{"compound": "La5Pd5Zn2", "space_group": "#12", "system": "neutral vacancy on the lanthanum sublattice (10-fold site), 36-atom supercell, elemental reference states", "method": "HSE06", "remark": "doubtful: it includes the strain energy of another functional's geometry", "defect formation energy [eV]": 2.27}
{"compound": "BCo2LaP", "space_group": "#107", "system": "neutral boron-on-phosphorus antisite, 25-atom supercell, elemental reference states", "method": "PBEsol", "defect formation energy [eV]": 1.61}
{"compound": "CHfNNb", "space_group": "#156", "system": "neutral vacancy on the niobium sublattice (next to 3 C and 3 N), 32-atom supercell, elemental reference states", "method": "PBEsol", "defect formation energy [eV]": 4.79}
{"compound": "aluminate sodalite Al6Cd4O12S", "system": "neutral vacancy on the oxygen sublattice, 46-atom supercell, elemental reference states", "method": "SevenNet-l3i5 (machine-learned potential)", "defect formation energy [eV]": 5.78}
{"compound": "BiSb5Te9", "space_group": "#156", "system": "neutral vacancy on the tellurium sublattice (site 9 of 9), 45-atom supercell, elemental reference states", "method": "SCAN", "remark": "doubtful: it includes the strain energy of another functional's geometry", "defect formation energy [eV]": 1.72}
{"compound": "ordered InP0.75As0.25", "space_group": "#115", "system": "neutral vacancy on the arsenic sublattice, 32-atom supercell, elemental reference states", "method": "SevenNet-l3i5+D3(BJ) (machine-learned potential)", "defect formation energy [eV]": 2.11}
{"compound": "Ba2GaPSn", "space_group": "#2", "system": "neutral vacancy on the gallium sublattice, 30-atom supercell, elemental reference states", "method": "PBEsol", "defect formation energy [eV]": 1.04}
{"compound": "Al3La2Zn5", "space_group": "#115", "system": "neutral helium interstitial, 30-atom supercell, elemental reference states", "method": "PET-MAD-S 1.6 (machine-learned potential)", "defect formation energy [eV]": 1.94}
{"compound": "Hg3S2Se4Zn3", "space_group": "#156", "system": "neutral vacancy on the sulfur sublattice (next to 4 Hg), 48-atom supercell, elemental reference states", "method": "mBEEF", "remark": "doubtful: it includes the strain energy of another functional's geometry", "defect formation energy [eV]": 0.98}
{"compound": "AuCu14Rh", "space_group": "#38", "system": "neutral vacancy on the copper sublattice (site 7 of 7), 48-atom supercell, elemental reference states", "method": "r²SCAN+SOC", "remark": "doubtful: it includes the strain energy of another functional's geometry", "defect formation energy [eV]": 1.15}
{"compound": "Mg5Al9", "space_group": "R-3m", "system": "neutral Al vacancy (site 3 of 3), 56-atom cell, Mg-rich", "method": "BLYP", "remark": "doubtful: it includes the strain energy of another functional's geometry", "defect formation energy [eV]": -0.11}
{"compound": "Li5NbO5", "space_group": "#15", "system": "neutral vacancy on the oxygen sublattice (site 3 of 3), 44-atom supercell, elemental reference states", "method": "PBEsol", "defect formation energy [eV]": 6.12}